Task: estimate the DFT (r2SCAN) result for a neutral vanadium self-interstitial in Ta6NbVC4 in #156 (48-atom host supercell, chemical potentials taken from the elemental phases).
Answer: E_f 3.44 eV

Task: estimate the SCAN result for CaIn2Zn4 in #139 (remark: doubtful).
Answer: DOS near EF (about ±0.4 eV) 0.340 states/eV per atom

Q: What does vdW-DF3-opt1 give for Pt5Se8Te2 in P3m1?
A: The DOS near EF (about ±0.4 eV) is 0.331 states/eV per atom.

Q: What does DFT (r2SCAN) give for the (001) surface of Pd8Cu2In in C2/m (11.8 Å film)?
A: The average nearest-neighbor distance ⟨dNN⟩ is 2.642 Å, the height difference between the highest and lowest nuclei in the film is 11.17 Å and the shortest interatomic contact is 2.554 Å.

Q: What does DFT (r2SCAN) give for Ti4MoAl3 in #8?
A: The cell parameter a is 9.917 Å, the cell parameter along the b axis is 9.188 Å and the c is 2.831 Å.

Q: What does hybrid DFT (HSE06) give for Sc_{Zr}^{0} in Sc3ZrO in #221 (35-site supercell)?
A: The DOS near EF (about ±0.4 eV) is 1.038 states/eV per atom.

Q: What does vdW-DF-cx give for the (110) surface of PtNiAl2 in Fm-3m (10.5 Å film)?
A: The vacuum work function is 4.89 eV.

Q: What does HISS give for a (0 1 0) slab of ordered Mg0.75Zn0.25O in #8 (6.6 Å slab) (remark: doubtful: it includes the strain energy of another functional's geometry)?
A: The surface energy per unit area is 1.41 J/m^2.

Task: estimate the DFT (PBEsol) result for LaCoPdP2 in #129.
Answer: ΔHf -1.14 eV/atom

Task: estimate the HISS+SOC result for a (11-20) slab of K5AuP2 in #166 (11.1 Å slab).
Answer: computed electronic band gap 0.74 eV

Task: estimate the GFN1-xTB (tight binding) result for ordered Si0.125Ge0.875 in #8.
Answer: V/N 24.0 Å³ per atom

Q: What does DFT (r2SCAN) give for V_{Cu}^{0} (next to 8 Ag and 4 Cu) in Ag5Cu3 in #8 (32-site supercell)?
A: The DOS near EF (about ±0.4 eV) is 0.273 states/eV per atom.

Q: What does DFT (r2SCAN) give for Vac_{W}^{0} (site 2 of 2) in W2TiVO8 in #25 (24-site supercell)?
A: The largest local magnetic moment (spin contribution) is 0.758 μB.

Q: What does DFT (r2SCAN) give for a (0 1 0) slab of V5Cu in #65 (12.0 Å slab)?
A: The average nearest-neighbor distance ⟨dNN⟩ is 2.464 Å, the height difference between the highest and lowest nuclei in the film is 9.995 Å and the shortest interatomic contact is 2.402 Å.

Q: What does DFT (PBEsol) give for the (110) surface of Fe7Co in Fmmm (4.0 Å film)?
A: The surface energy per unit area is 2.95 J/m^2.

Task: estimate the DFT (r2SCAN) result for Mn9Fe3Co2Ge2 in #6 (remark: doubtful).
Answer: V/N 12.2 Å³ per atom

Q: What does rVV10 give for an isolated sheet of CrAlSe3 in #11 (2-layer stack)?
A: The E_vac − E_CBM is 4.82 eV.

Task: estimate the PET-OMAD-S (machine-learned potential) result for Cu substituting for Zn in MoZn6 in Fm-3m (1 in 24).
Answer: ΔE_sub 0.67 eV

Q: What does DFT (r2SCAN) give for Co7Ag5Cu2 in P3m1?
A: The DOS near EF (about ±0.4 eV) is 0.598 states/eV per atom, the DOS spin polarization near EF is -55.47 % and the largest local magnetic moment (spin contribution) is 1.958 μB.

Task: estimate the hybrid DFT (HSE06) result for a (1 0 0) slab of ZrRhCuSi2 in #119 (5.6 Å slab).
Answer: vacuum work function 4.41 eV

Q: What does DFT (r2SCAN) give for a (0 1 0) slab of ordered Mg0.5Hg0.5S in #26 (7.0 Å slab)?
A: The ionization potential (IP) is 6.48 eV.

Q: What does DFT (r2SCAN) give for Sn_{Ge} in chalcopyrite-type ZnGeP2 (1 of 16 replaced)?
A: The cell parameter a is 5.460 Å, the c is 10.77 Å, the ⟨dNN⟩ (dopant site, 4-fold coordination) is 2.486 Å and the ΔV_atom/V_atom is 0.837 %.

Q: What does DFT (PBEsol) give for MgNiGa in #189?
A: The DOS near EF (about ±0.4 eV) is 0.488 states/eV per atom.

Task: estimate the DFT (PBEsol) result for V_{Y}^{0} (next to 3 In, 3 Sn and 2 Y) in Y10In3Sn3 in #189 (32-atom host supercell, chemical potentials taken from the elemental phases).
Answer: E_f 2.79 eV

Q: What does SevenNet-0+D3(BJ) (machine-learned potential) give for a neutral P vacancy (next to 1 Al and 3 Ga) in GaAl2P3 in P3m1 (24-atom cell, from the pure elements)?
A: The E_f is 2.96 eV.

Q: What does optPBE-vdW give for the (010) surface of Ga2SSe2 in Cm (7.5 Å film) (remark: doubtful: it includes the strain energy of another functional's geometry)?
A: The surface energy per unit area is 0.43 J/m^2.

Q: What does DFT (r2SCAN) give for Sc_{Cu} in chalcopyrite CuGaS2 (1 of 10 replaced)?
A: The largest local magnetic moment (spin contribution) is 0.660 μB.

Q: What does N12 give for Mo_{Cr} in Sc2CrIr5B2 in #127 (1 of 4 replaced) (remark: doubtful: it includes the strain energy of another functional's geometry)?
A: The ΔE_sub is 0.15 eV.

Task: estimate the r²SCAN+rVV10 result for the (110) surface of CoCrO4 in Cmcm (13.4 Å film).
Answer: magnetization M 0.61 Bohr magnetons per atom

Q: What does HSE12 give for AgAlTe2 in I-42d?
A: The computed widest gap in the density of states around EF is 2.408 eV and the computed energy gap between occupied and unoccupied states is 2.408 eV.
As measured, it has a band gap of 2.27 eV (chalcopyrite, direct).

Q: What does hybrid DFT (HSE06) give for Hf3GeO8 in P2?
A: The computed electronic band gap is 5.32 eV.

Q: What does sX-LDA give for a (0 0 1) slab of ordered LiTe0.5S1.5 in #14 (11.5 Å slab)?
A: The E_vac − E_CBM is 4.62 eV.